Computed values

Formula  System  Theory  Remark  Result
reaction Si2H6* → 2 SiH3* on Ru/Si-terminated CsCl-type RuSi(110) precovered with 3.1 PF3 per nm²  0.97 nm² cell  optB88-vdW//rev-vdW-DF2  the same calculation in rev-vdW-DF2 missed its lab check on clean surfaces' barriers; an adsorbate has partly split; it may split as it lands; the barrier may be too low, as DFT didn't follow the whole path  activation barrier relative to the adsorbed reactant 0.95 eV
the reaction H2* → 2 H* on Si-terminated Mo3Si(110) precovered with 17.7 H per nm²  1.35 nm² cell  optB88-vdW//rev-vdW-DF2  the same calculation in rev-vdW-DF2 missed its lab check on clean surfaces' barriers; an adsorbed state may be short-lived; the layer rearranges into a higher form than its reference, and a lower one may exist; the search may have missed a lower arrangement of the layer  activation barrier relative to the adsorbed reactant 0.62 eV
reaction Al(C2H5)3* → Al(C2H5)2* + C2H5* on the Al/Ni termination of NiAl(110) precovered by acac at 2.4 per nm²  1.64 nm² cell, acac: acetylacetonate  r2SCAN+rVV10//rev-vdW-DF2  the same calculation in rev-vdW-DF2 missed its lab check on clean surfaces' barriers  activation barrier relative to the adsorbed reactant 1.17 eV; transition-state level on the energy profile, with the gas-phase reactant as zero 0.05 eV
the reaction Mo(cyclo[CCHCHCHCHCH])* → Mo* + cyclo[CCHCHCHCHCH]* on Mo/Si-terminated tetragonal MoSi2(110)  -  r2SCAN+rVV10//rev-vdW-DF2  the same calculation in rev-vdW-DF2 missed its lab check; DFT didn't follow the whole path  activation barrier relative to the adsorbed reactant 1.59 eV